Simulation summary

Q: What does DD-PBE0 on HSE06 geometries give for the Ta_Hf–Y_Hf center in HfZrO4 (HZO) [Pc, No. 7] (polar orthorhombic phase, Hf and Zr in alternate (001) planes, charge +1, spin 1/2, about C1 symmetry, nucleus: O with 2 Hf at 2.06 to 2.11 Å and 1 Zr at 2.18 Å, 2.71 Å from the atom with the most spin) (remark: a lower, rearranged state exists)?
A: The isotropic part of the ¹⁷O hyperfine tensor is -6.08 MHz, the axial component of the ¹⁷O hyperfine tensor, (A∥ − A_iso)/2 is -7.85 MHz, the e²qQ/h for ¹⁷O is 0.86 MHz and the local spin population from Voronoi analysis is 0.045 electrons.

Task: estimate the r2SCAN on HSE06 geometries result for C on B's site next to S on N's site in BN [F-43m] (charge +1, spin 1/2, about C3v symmetry, nucleus: B with 3 N at 1.53 to 1.54 Å and 1 S at 1.77 Å, 3.08 Å from the atom with the most spin, mean of 3 alike) (remark: in a test radical the isotropic part was over 25% off the all-electron value).
Answer: isotropic hyperfine parameter a for ¹¹B -7.95 MHz and dipolar hyperfine coupling T of ¹¹B (A∥ = a_iso + 2T) -0.41 MHz

Q: What does PBEsol on r2SCAN geometries give for the point defect Ta_i in Ni2Si (dinickel silicide) [Pnma, No. 62] (remark: not checked against measurements; the whole cell distorts, so it may depend on the cell's size; it pushes an atom of Ni off its site)?
A: The Ta defect formation energy (reference: elemental bulk Ta) is 3.98 eV.

Task: estimate the r2SCAN+rVV10 result for a free-standing (111) film of 6 cation layers cut from monoclinic (P21/c) Hf0.5Zr0.5O2 (Hf and Zr in alternate planes, bare, doped with 1 Ti for Hf per 49 Å² cell, dopants in the outermost cation layer) (remark: this method missed its lab check).
Answer: Ti segregation energy relative to the film centre (negative if favourable) -0.352 eV per Ti

Task: estimate the ωB97M-V/SMD//B3LYP-D4 with no outer waters result for [Mn(C3H2O4)2(H2O)2]²⁻(aq) (octahedral, sextet, ligand bound by 4 carboxyl O; ligand, in any protonation state: malonate).
Answer: lowest Mn–O(carboxyl) Wiberg bond index 0.18, maximum bond order (Wiberg) between Mn and a coordinated carboxyl O 0.19 and Wiberg bond index (WBI) of the Mn–water bond 0.12

Q: What does rev-vdW-DF2 give for the reaction Ni(CO)3* → Ni(CO)2* + CO* on Ni(111) (remark: this method puts whole depositions too far uphill)?
A: The energy of reaction with all species adsorbed separately is -0.18 eV.

Task: estimate the PBEsol on HSE06 geometries result for the point defect Nb_Mg in rock-salt magnesium oxide (charge +1, spin 1, about D4h symmetry, nucleus: Nb with 6 O at 2.11 to 2.18 Å, part of the defect and with the most spin).
Answer: local spin population from Voronoi analysis 1.421 electrons

Q: What does r2SCAN+rVV10 give for the reaction P-O + CH3OH → P-OCH3 + H-O of one molecule with one P-O bond in borophosphosilicate glass with three B and two P to 14 Si (modelled as Si28B6P4O75) (at one 1.58 Å bond picked for a low transition state, with the attacked P bonded to 4 O, and the leaving O to 1 P and 1 Si at an angle of 137° to the bond, before the molecule comes) (remark: the glass is a bond-switching model)?
A: The QTAIM charge of the attacked P center is 3.76 e and the partial charge (Bader) on the leaving O is -1.59 e.